DFT results

monoclinic HfZrTiNi₄As₄ (Pm) by DFT (r2SCAN) -> energy of formation -0.79 eV per atom
tetragonal Y₂MnIr₄Ge₃ (P-4m2) by DFT (r2SCAN) -> field gradient Vzz (Y) 2.33 ×10²¹ V/m², field gradient's asymmetry (Y) 0.39, field gradient Vzz (Mn) 0.69 ×10²¹ V/m², field gradient's asymmetry (Mn) 0.00, quadrupole coupling size (Mn) 5.53 MHz, highest NQR line (Mn) 1.66 MHz
monoclinic CaPd₃Sb₂ (C2/m) by DFT (r2SCAN) -> unscreened plasma energy of free electrons 3.90 eV, least unscreened plasma energy over polarisations 2.97 eV, lowest plasmon 13.18 eV, plasmonic quality −ε1/ε2 at 633 nm 0.36, sunlight absorbed by an opaque piece 43 %, daylight through a 10 nm film 41 %
monoclinic SrAu₂(SO₄)₄ (C2/c) by DFT (r2SCAN) -> mean Bader basin volume (Sr) 16.8 Å³, mean Bader basin volume (Au) 20.1 Å³, mean Bader basin volume (S) 3.6 Å³, mean Bader basin volume (O) 16.1 Å³
Ca2Cu15Ag2 (R-3m) by DFT (r2SCAN) -> states at the Fermi level 0.30 per eV per atom
monoclinic Ag₄ZnPd₃O₈ (C2/m) by DFT (r2SCAN) -> hydrostatic bulk modulus 130 GPa
orthorhombic ScIrZn₂ (Pmmn) by DFT (r2SCAN) -> shear modulus 38.0 GPa, Young's modulus 104 GPa, Poisson ratio 0.37, density 10 g/cm³, hydrostatic bulk modulus 135 GPa, universal anisotropy index 0.59
rhombohedral MgZrP₂ (R-3m) by DFT (r2SCAN) (remark: metallic, and in good metals electrons carry most of the heat) -> bulk over shear modulus 1.73, longitudinal sound speed 6.56 km/s, transverse sound speed 3.75 km/s, mean sound speed 4.17 km/s, Debye temperature 464 K, minimum lattice thermal conductivity 1.1 W/(m K)
Ca2GeO4 (P21/c) by hybrid DFT (HSE06) -> calculated band gap 5.54 eV
CsNpCl6 (R-3m) by r2SCAN+rVV10 -> mean electron mass 30.00 electron masses
monoclinic Ac₃AuO₆ (P2/m) by DFT (r2SCAN) -> electrons per atom (filled shells, Au 5d) 8.8, band centre from the valence band top (filled shells, Au 5d) -3.92 eV, electrons per atom (filled shells, Ac 6d) 1.1, band centre from the valence band top (filled shells, Ac 6d) -2.13 eV, electrons per atom (filled shells, Ac 5f) 0.4, band centre from the valence band top (filled shells, Ac 5f) -1.56 eV
triclinic C₆H₉Br₂IN₂ (P-1) by r2SCAN+rVV10 -> bulk over shear modulus 2.58, longitudinal sound speed 2.67 km/s, transverse sound speed 1.35 km/s, mean sound speed 1.51 km/s, Debye temperature 193 K, minimum lattice thermal conductivity 0.55 W/(m K)
monoclinic Mg₂PdAu₆ (C2/m) by DFT (r2SCAN) -> resistivity times mean free path along worst axis 13.7 ×10⁻¹⁶ Ω m²
Y3Mg2Au3Sn (Amm2) by DFT (r2SCAN) -> colour CIELAB (L*) 79, colour CIELAB (a*) 1, colour CIELAB (b*) 5, colour CIELAB (C*) 5
Zn3Al (C2/m) by DFT (r2SCAN) -> energy of formation 0.04 eV per atom
C7H8BNO2 (P212121) by r2SCAN with spin–orbit coupling -> valence spin splitting 0.00 meV, conduction spin splitting 0.00 meV